First-principles data

* Al-Nb compound Al3Nb in #139, atomic site-swapping disorder, tetragonal D022, degree of long-range order 0.00 on a scale from 0 for random to 1 for ordered: DFT (PBEsol) (remark: a cell changed shape, which a film might not allow) shortest Nb–Nb distance 2.71 Å, shortest Nb–Al distance 2.66 Å, shortest Al–Al distance 2.66 Å